- La4YAg in P4/mmm: DFT-r2SCAN perceptual lightness L* 83, CIELAB a* (+ red, − green) 0.00, color parameter b* 2, chroma (C*ab) 2
- ZnSc4C2Sb in P-6m2: DFT-r2SCAN perceptual lightness L* 75, CIELAB a* (+ red, − green) -1, color parameter b* 2, chroma (C*ab) 2
- Al2PdNi3Hf2 in P-4m2: DFT-r2SCAN perceptual lightness L* 69, CIELAB a* (+ red, − green) -2, color parameter b* -2, chroma (C*ab) 3
- Sn2In4Ba in Cmmm: DFT-r2SCAN perceptual lightness L* 87, CIELAB a* (+ red, − green) -2, color parameter b* 4, chroma (C*ab) 4
- Ga2Ta5Ge in I4/mcm: DFT-r2SCAN perceptual lightness L* 77, CIELAB a* (+ red, − green) 0.00, color parameter b* 1, chroma (C*ab) 1
- Zr3Hf4ScN8 in R-3m: DFT-r2SCAN perceptual lightness L* 96, CIELAB a* (+ red, − green) -3, color parameter b* 10, chroma (C*ab) 11
- AlZnTi4N2 in P-6m2: DFT-r2SCAN perceptual lightness L* 75, CIELAB a* (+ red, − green) -1, color parameter b* -2, chroma (C*ab) 2
- PtNiLa2N in P4/mmm: DFT-r2SCAN perceptual lightness L* 74, CIELAB a* (+ red, − green) -1, color parameter b* 6, chroma (C*ab) 6
- IrRh4Y2B4 in Fmmm: DFT-r2SCAN perceptual lightness L* 77, CIELAB a* (+ red, − green) -1, color parameter b* 6, chroma (C*ab) 6
- In3Au2IrY3 in P-62m: DFT-r2SCAN perceptual lightness L* 77, CIELAB a* (+ red, − green) -7, color parameter b* 6, chroma (C*ab) 9
- Zn2Pt6B in Fm-3m: DFT-r2SCAN perceptual lightness L* 85, CIELAB a* (+ red, − green) 3, color parameter b* 4, chroma (C*ab) 5
- BiRu2Sc6 in Immm: DFT-r2SCAN perceptual lightness L* 76, CIELAB a* (+ red, − green) 2, color parameter b* 2, chroma (C*ab) 2
- Al3PdHf3Si2 in P-62m: DFT-r2SCAN perceptual lightness L* 78, CIELAB a* (+ red, − green) 1, color parameter b* 4, chroma (C*ab) 4
- ScNdGe in I4/mmm: DFT-r2SCAN perceptual lightness L* 74, CIELAB a* (+ red, − green) 3, color parameter b* 2, chroma (C*ab) 4
- InCo4 in I4/m: DFT-r2SCAN perceptual lightness L* 82, CIELAB a* (+ red, − green) -1, color parameter b* 6, chroma (C*ab) 6
- TaZr3Mg2N6 in C2/m: DFT-r2SCAN perceptual lightness L* 70, CIELAB a* (+ red, − green) 17, color parameter b* 42, chroma (C*ab) 45
- B2 ZnAu: DFT-r2SCAN perceptual lightness L* 85, CIELAB a* (+ red, − green) 2, color parameter b* 0.00, chroma (C*ab) 2
- Pd7Ca3B2 in R-3m: DFT-r2SCAN perceptual lightness L* 80, CIELAB a* (+ red, − green) -2, color parameter b* 6, chroma (C*ab) 7
- Cu5Pt2Rh in I4/mmm: DFT-r2SCAN perceptual lightness L* 83, CIELAB a* (+ red, − green) 2, color parameter b* 4, chroma (C*ab) 4
- PdMoTi3 in Cmcm: DFT-r2SCAN perceptual lightness L* 83, CIELAB a* (+ red, − green) 1, color parameter b* 2, chroma (C*ab) 2
- Zr2Se in P63/mmc: DFT-r2SCAN perceptual lightness L* 75, CIELAB a* (+ red, − green) -2, color parameter b* 6, chroma (C*ab) 6
- InNb6Ta in Pm-3: DFT-r2SCAN perceptual lightness L* 83, CIELAB a* (+ red, − green) 0.00, color parameter b* 3, chroma (C*ab) 3
- In3Zr4Hf4 in Immm: DFT-r2SCAN perceptual lightness L* 77, CIELAB a* (+ red, − green) 2, color parameter b* 3, chroma (C*ab) 4
- Ti3HfP4 in P3m1: DFT-r2SCAN perceptual lightness L* 75, CIELAB a* (+ red, − green) 3, color parameter b* 3, chroma (C*ab) 5